hexagonal ZnTe in P6₃mc, no. 186, silver incorporated on the zinc sublattice (Ag_Zn), site fraction 1/18 by MACE-MPA-0 (machine-learned potential) → ΔE_sub 1.0 eV